First-principles data

EuIn2As2 (P63/mmc)
functional: r²SCAN+rVV10
density ρ: 6.46 g/cc
energy relative to competing phases: -48 meV per atom
E_coh: 3.56 eV/atom
density of states at the Fermi level: 0.02 per eV per atom
measured: density 6.438 g/cm³ (hexagonal, single crystal, 90 K, calculated from X-ray cell)

NiFeO(AsO4) (C2/c)
functional: r²SCAN+U
density ρ: 4.76 g/cc
energy relative to competing phases: 26 meV per atom

CsLi2SbS4 (I-42m)
functional: r²SCAN+rVV10
density ρ: 3.13 g/cc
energy relative to competing phases: 45 meV per atom
E_coh: 3.38 eV/atom

Zr2Fe3Ni (R-3m)
functional: DFT (r2SCAN)
density ρ: 7.80 g/cc
energy relative to competing phases: 50 meV per atom
E_coh: 5.22 eV/atom
density of states at the Fermi level: 0.65 per eV per atom

PbBiS2F (P4/nmm)
functional: vdW-DF3-opt2
density ρ: 7.30 g/cc
energy relative to competing phases: 12 meV per atom

Ti6HCl12 (R-3)
functional: r²SCAN+rVV10
density ρ: 3.19 g/cc
energy relative to competing phases: 18 meV per atom
E_coh: 4.29 eV/atom

Li2Cr2O7 (C2)
functional: r²SCAN+rVV10
density ρ: 2.87 g/cc
energy relative to competing phases: 22 meV per atom
E_coh: 4.77 eV/atom

NaC6 (P6/mmm)
functional: r²SCAN+rVV10
density ρ: 2.18 g/cc
E_coh: 6.75 eV/atom
density of states at the Fermi level: 0.229 per eV per atom

KMnGaF7 (Imma)
functional: r²SCAN+U
density ρ: 3.44 g/cc

vacancy-ordered double perovskite cesium hexabromopalladate(IV)
functional: optB86b-vdW
density ρ: 4.79 g/cc
energy relative to competing phases: -52 meV per atom

TiCuGaGe (P4/nmm)
functional: r²SCAN+rVV10
density ρ: 7.18 g/cc
energy relative to competing phases: 105 meV per atom
E_coh: 4.34 eV/atom
density of states at the Fermi level: 0.47 per eV per atom

lutetium oxyhydride (P4/nmm)
functional: r²SCAN+rVV10
density ρ: 8.81 g/cc
energy relative to competing phases: 78 meV per atom
E_coh: 5.69 eV/atom

TaRh2 (Pnma)
functional: DFT (r2SCAN)
density ρ: 14.16 g/cc
E_coh: 6.90 eV/atom
density of states at the Fermi level: 0.43 per eV per atom

TiV2O6 (P42/mnm)
functional: DFT (r2SCAN)
density ρ: 4.54 g/cc
E_coh: 6.28 eV/atom

V2SiO4 (Pnma)
functional: r²SCAN+U
density ρ: 4.16 g/cc
energy relative to competing phases: 26 meV per atom

LiMgAs (F-43m)
functional: DFT (r2SCAN)
density ρ: 3.02 g/cc
energy relative to competing phases: -88 meV per atom
E_coh: 2.95 eV/atom

RbP3O8 (P1)
functional: DFT (r2SCAN)
density ρ: 2.22 g/cc
energy relative to competing phases: 16 meV per atom
E_coh: 5.04 eV/atom

Na2ZnO2 (Ibam)
functional: DFT (r2SCAN)
density ρ: 3.64 g/cc
energy relative to competing phases: 30 meV per atom
E_coh: 3.37 eV/atom

zirconium trisulfide (P21/m)
functional: r²SCAN+rVV10
density ρ: 3.72 g/cc
energy relative to competing phases: -92 meV per atom
E_coh: 5.24 eV/atom
measured: density 3.66 g/cm³ (monoclinic, 298 K)

SrMnCl6 (R3)
functional: r²SCAN+U
density ρ: 2.80 g/cc

NaGeSbO5 (C2/c)
functional: DFT-PBE
density ρ: 4.78 g/cc
energy relative to competing phases: -13 meV per atom
E_coh: 4.49 eV/atom

ThNi2Si (P63/mmc)
functional: DFT (r2SCAN)
density ρ: 9.42 g/cc
energy relative to competing phases: 35 meV per atom
E_coh: 5.66 eV/atom
density of states at the Fermi level: 0.84 per eV per atom

Zr5Ti (P-62m)
functional: DFT (r2SCAN)
density ρ: 6.21 g/cc
energy relative to competing phases: 37 meV per atom
E_coh: 5.49 eV/atom
density of states at the Fermi level: 0.61 per eV per atom

La2LuIr (Pnma), no spin
functional: DFT (r2SCAN)
density ρ: 9.06 g/cc
E_coh: 5.36 eV/atom
density of states at the Fermi level: 1.037 per eV per atom

CsCr2OS2 (P4/mmm)
functional: DFT-PBE
density ρ: 4.42 g/cc
energy relative to competing phases: 46 meV per atom
E_coh: 4.18 eV/atom
density of states at the Fermi level: 0.53 per eV per atom

marcasite-type ruthenium diantimonide (Pnnm)
functional: optB86b-vdW
density ρ: 8.87 g/cc
energy relative to competing phases: -139 meV per atom
measured: density 9.18 g/cm³ (loellingite, 298 K)

LuCrF5 (P4/mmm)
functional: r²SCAN+U
density ρ: 3.80 g/cc
energy relative to competing phases: 102 meV per atom

Al3BC3 (P63/mmc)
functional: DFT (r2SCAN)
density ρ: 2.67 g/cc
energy relative to competing phases: 6 meV per atom
E_coh: 5.90 eV/atom
measured: Al3BC3 (phase not stated): density 2.58 g/cm³ (ceramic)

Gd8O5N4H2 (R-3m)
functional: DFT (r2SCAN)
density ρ: 8.39 g/cc
energy relative to competing phases: 67 meV per atom
E_coh: 6.12 eV/atom

KCr2RuO6 (C2221)
functional: DFT (r2SCAN)
density ρ: 3.91 g/cc
energy relative to competing phases: 45 meV per atom
E_coh: 5.05 eV/atom

Cs2AgH3 (P21/c)
functional: DFT (r2SCAN)
density ρ: 3.87 g/cc
E_coh: 2.06 eV/atom

Ir2PoI5 (P1), no spin
functional: r²SCAN+rVV10
density ρ: 7.74 g/cc
E_coh: 3.27 eV/atom